Crystal  Symmetry  System  Theory  Remark  Calculated band gap [eV]  experiment
HfZr2S5Te  P1  P1 order with 56% unlike pairs  MGGAC  -  1.2  -
TiNb₂Ru₄Al  R3̄m  +1% biaxial strain in the (0001) plane  HSE06  -  0.0  -
CoNi  Pmma  at 10 GPa  HSE06  -  0.0  -
Cd₂HgZnSe₄  Pm  -  r2SCAN0  -  1.9  -
Ir2NiCuAl4  Amm2  -  HSE06  -  0.0  -
PdHF₆  C2/m  -  optB88-vdW  -  0.0  -
Ca2GeS4  P21/m  +2.4% uniaxial strain along [001]  HSE06  -  3.3  -
Ca₂Hf₂S₃O₃  Fmm2  -  evGW0@r2SCAN  -  3.3  -
MnPdSb₄  P2/m  spins 90° spiral  HSE06  -  0.0  -
uranium nitride bromide  P4/nmm  -  LDA  doubtful  0.0  -
half-Heusler TiPtGe  F-43m  +1.5% uniaxial strain along [110], other dimensions held  PBEsol  -  0.8  -
Hf₂Zr₂S₇Se  P3m1  +2% uniaxial strain along [0001], other dimensions held  r2SCAN  -  0.8  -
Sn2Pb2HgS5  Cm  -  HSE06  -  0.6  -
chromium selenide bromide  C2/m  spins up-up-down  GAM  -  0.7  -
MgCdTe₂  P4̄m2  -  LDA (VWN)  -  1.3  -
Mo₇Ni₃  C2/m  -  PBEsol+DMFT  -  0.0  -
Ir₄Cu  I4/m  -  MVS  -  0.0  -
tetragonal tungsten trioxide  P4/ncc  -1.5% uniaxial strain along [001]  HSE06  doubtful: the cell's symmetry or starting geometry may have kept it from a lower structure  1.7  unstrained WO3 (P21/c): band gap = 2.8 eV (approximate)
YAlN2  C2/m  -  HSE06@PBE  -  2.3  -
L12 Pd₃Sn  Pm3̄m  -1.5% biaxial strain in the (111) plane  HSE06  -  0.0  -
Ti₂Rh₂Co₂ZnAl  Pmmm  -  PBEsol  -  0.0  -
Si2N2O  Cmc21  -  PBEsol0  -  7.2  -
InGa2AlP4  I-4  -  HSE06  -  2.4  -
Sn3Si3C8  R3m  -  HSE06  -  0.0  -
Nb₃V  Cmcm  -  SCAN  -  0.0  -
HfZr3Si8  Cm  Imm2 order  BEEF-vdW  -  0.0  -
PdPtB  P2/m  -  HISS  -  0.0  -
Co₆NiTa₂V₂  P3m1  -3% biaxial strain in the (0001) plane  HSE06  -  0.0  -
LiCuAg₃Zn₄  Imm2  +1% biaxial strain in the (010) plane  GAM  -  0.0  -
LaPtGa₂  Cmmm  -  rMS-RPBEl  -  0.0  -
copper aluminum diselenide  R3m  -  PBEsol0  -  0.8  CuAlSe2 (chalcopyrite, I-42d): band gap = 2.71 eV
Mn₂Co₃PtNi₂  Pmm2  -  LDA  -  0.0  -